Task: estimate the transition-state theory on r2SCAN+rVV10 result for the reaction Sn-O + NH3 → Sn-NH2 + H-O of one molecule with one Sn-O bond in a-SnO₂ (at one 2.06 Å bond picked as typical, with the attacked Sn bonded to 5 O, and the leaving O to 3 Sn at angles of 119° and 131° to the bond) (remark: not checked against measurements; a learned potential made the glass; other bonds change too; may be several orders of magnitude too high; the search is unsure in glasses with a metal; no tunnelling or back reaction).
Answer: log10 of the rate constant in s⁻¹ from the pre-reaction complex at 25 °C 2.8 and log10(r/s⁻¹) for the per-bond rate r at 25 °C and an equilibrium gas pressure of 1 bar -40.7

Task: estimate the r2SCAN on HSE06 geometries result for a pair made of substitutional N and an O interstitial defect in diamond-cubic Ge (at the measured lattice, charge 0, spin 1/2, about C1 symmetry, nucleus: O with 2 Ge at 1.77 to 1.80 Å, part of the defect, 3.48 Å from the atom with the most spin).
Answer: nuclear quadrupole coupling constant of ¹⁷O -6.53 MHz and atomic spin population (Voronoi partitioning) 0.008 electrons

Q: What does PBEsol on r2SCAN geometries give for Ir interstitial migration in TaN in P6̄m2 (remark: not checked against measurements)?
A: The migration energy in the (001) plane is 2.15 eV, the upper bound on the migration barrier for three-dimensional diffusion is 3.78 eV and the transition-state solution energy of Ir, highest saddle, vs. elemental bulk Ir is 14.53 eV.

Q: What does r2SCAN on HSE06 geometries give for a pair made of the O self-interstitial and the O self-interstitial in hexagonal La₂O₃ (charge -1, spin 1/2, about C1 symmetry, nucleus: O with 6 O at 2.41 to 2.65 Å and 6 La at 2.53 to 2.72 Å, part of the defect and with the most spin) (remark: this charge is never the stable one)?
A: The nuclear quadrupole coupling constant of ¹⁷O is -12.4 MHz and the atomic spin population (Voronoi partitioning) is 0.698 electrons.

Task: estimate the G0W0@ωB97X-D3(BJ)//ωB97X-D3(BJ) result for gaseous YOCl (name: chlorooxoyttrium) (remark: not checked against measurements).
Answer: binding energy of occupied level 7 counted down from the HOMO, degenerate levels counted once 32.8 eV

Task: estimate the RPBE//rev-vdW-DF2 result for the reaction SiH3Cl* → SiH2Cl* + H* on Si-terminated tetragonal MoSi2(112) precovered with 3.6 (Cp) per nm² (1.65 nm² cell) (remark: not checked against measurements; the search may have missed a lower arrangement of the layer).
Answer: ΔE of reaction with adsorbates at infinite separation 0.47 eV

Task: estimate the r²SCAN result for a Ga atom (bonded to 5 O at 1.88 to 1.98 Å) (the lower in coupling of 2 such) in amorphous In-Ga-O with In:Ga = 1:5 (defect-free, quenched sample 7) (remark: such values missed their lab check; a learned potential made the glass).
Answer: C_Q(⁷¹Ga) 15.1 MHz and quadrupolar asymmetry 0.89

Q: What does HSE06 at r2SCAN's lattice give for a pair made of substitutional N on the O site and substitutional P on the Ge site in α-quartz GeO₂ (charge 0, C1 symmetry)?
A: The d(P–N) at the defect is 1.536 Å.

Task: estimate the harmonic transition-state theory on r2SCAN+rVV10//rev-vdW-DF2 result for the reaction Rh(CH2CHCH)* → Rh* + CH2CHCH* on Al/Rh-terminated RhAl(110) precovered with 11.9 Al per nm² (1.01 nm² cell) (remark: the same calculation in rev-vdW-DF2 missed its lab check on clean surfaces' barriers; the saddle has no imaginary mode on a rigid slab; the surface itself rearranges).
Answer: log10 kf(200 °C) in s⁻¹ 7.0, log10 kf(300 °C) in s⁻¹ 8.1, log10 kf(400 °C) in s⁻¹ 8.8 and lg(k_rev/s⁻¹) at 300 °C, site-normalised, unit coverages 2.1

Task: estimate the r2SCAN+rVV10 result for antipolar o-ZrO₂ (Pbca) with 12.5% of cation sites occupied by Y and 6.25% by W (stress-free, one quasi-random Zr26Y4W2O64 cell).
Answer: average effective coordination number of O 3.3 and mean bond length around O 2.135 Å

Q: What does HISS give for a pair made of substitutional Hf on the In site and an O-site vacancy in bixbyite In₂O₃ (on the In site with 6 O neighbours at a mean 2.19 Å, net spin 1 μB at charge +2 and 0 μB at charge +1) (remark: the pair isn't bound at some charges; from an extrapolated curve; such barriers missed their lab check, and real ones can be far lower)?
A: The classical barrier for electron capture at charge state +2 (configuration-coordinate diagram) is 0.01 eV and the Eb (Marcus), electron capture, q = +2 is 0.02 eV.

Task: estimate the r2SCAN ΔSCF on r2SCAN+rVV10 geometries result for a surface Hf atom (bonded to 6 O, and to C of the adsorbate; 1.1 Å below the adsorbate-free surface's top heavy atom) beside reacted AlMe2(OiPr) (split into C4H10AlO (on Hf and O) and CH3 (on Hf)) on clean m-HfO₂(001) (coverage 0.95 per nm²) (remark: its lab check passed, but had no case like this; the surface is metastable, as it has a lower form; its calibration, in a metal, may not carry over; other products may be lower; less sure for a transition metal in a compound).
Answer: binding energy Eb of the hafnium 4f7/2 level with respect to the vacuum level of the surface without adsorbates (calibrated to one measured line) 22.00 eV

Q: What does transition-state theory on HSE06-D3(BJ)//r2SCAN+rVV10 with a ωB97M-V cluster correction give for the reaction O-H* + Si2Cl6 → O-SiCl3* + SiHCl3 (first ligand exchange; SiCl3 = trichlorosilyl) on OH-covered a-SiO₂ with 4.1 OH sites per nm² (1.45 nm² cell) (remark: r2SCAN+rVV10 missed its lab check on barriers; a lower path may exist; one patch of a glass that a learned potential made)?
A: The base-10 logarithm of the forward reaction rate (s⁻¹ per vacant site) for the gaseous reactant at 1 Torr and 100 °C is -10.9, the base-10 logarithm of the forward reaction rate (s⁻¹ per vacant site) for the gaseous reactant at 1 Torr and 200 °C is -8.7, the base-10 logarithm of the forward reaction rate (s⁻¹ per vacant site) for the gaseous reactant at 1 Torr and 300 °C is -7.2, the base-10 logarithm of the forward reaction rate (s⁻¹ per vacant site) for the gaseous reactant at 1 Torr and 400 °C is -6.2, the log_10 k(100 °C) for barrier crossing by the adsorbed reactant (k in s⁻¹) is -9.9 and the log_10 k(200 °C) for barrier crossing by the adsorbed reactant (k in s⁻¹) is -5.4.

Task: estimate the G0W0@ωB97X-D3(BJ)//ωB97X-D3(BJ) result for gaseous SiH3SiH (name: silylsilylene).
Answer: binding energy of occupied level 1 counted down from the HOMO, degenerate levels counted once 8.9 eV, binding energy of occupied level 2 counted down from the HOMO, degenerate levels counted once 11.0 eV, binding energy of occupied level 3 counted down from the HOMO, degenerate levels counted once 12.6 eV, binding energy of occupied level 4 counted down from the HOMO, degenerate levels counted once 16.0 eV and binding energy of occupied level 5 counted down from the HOMO, degenerate levels counted once 18.3 eV

Q: What does HISS give for an extra hydrogen atom in an interstitial position near the boundary between Al₂O₃ (amorphous) and MoS₂ (monolayer) (0.4 Å into the amorphous Al2O3 from interface 1, bonded to 1 O at charge +1, bonded to 1 S at charge -1) (remark: one site in one model; shallow levels aren't counted)?
A: The stable charge state q for all Fermi levels in the gap of the MoS₂ monolayer is 1 e.

Q: What does HSE give for substitutional Fe on the Si site in 3C-SiC in F4̄3m (3C polytype, charge 0, spin 2, about C3v symmetry, nucleus: Fe with 4 C at 1.97 to 1.99 Å, part of the defect and with the most spin) (remark: transition-metal guests' couplings missed their lab check; may be spin-contaminated; the orbital term is left out, and may be large)?
A: The A_iso(⁵⁷Fe) is -9.66 MHz and the anisotropic ⁵⁷Fe hyperfine coupling constant b (A∥ = a + 2b) is -2.44 MHz.